Formula  Space group  Case  Functional  Remark  A$_{iso}$(¹⁷⁷Hf) [MHz]  Dipolar ¹⁷⁷Hf hyperfine coupling constant T (A∥ = a$_{iso}$ + 2T) [MHz]
monoclinic HfO2  P21/c  C on O's site next to C on O's site, charge +1, spin 1/2, on the O site with 3 Hf at a mean 2.08 Å and the O site with 3 Hf at a mean 2.08 Å, about C1 symmetry, nucleus: Hf with 5 O at 2.08 to 2.18 Å and 2 C at 2.22 to 2.29 Å, 2.29 Å from the atom with the most spin  r²SCAN on HSE06 geometries  hardly checked against measurements for such a metal; the orbital term is left out, and may be large; the isotropic part lacks core polarization  -18.5  14.8